DFT results

r2SCAN run on HfTi2Sn intermetallic in P4/mmm, tetragonal finished: absorption of a small sphere in water (400 to 700 nm) = 15 μm²/μm³, absorption of a small sphere in water (700 to 1350 nm) = 5.1 μm²/μm³
r2SCAN run on Cr2ZrCP in Cmcm, orthorhombic finished: unscreened plasma energy of free electrons = 2.25 eV, lowest plasmon = 20.35 eV, sunlight absorbed by an opaque piece = 42 %, daylight through a 10 nm film = 23 %, mean interband ε2 from 800 to 2500 nm = 48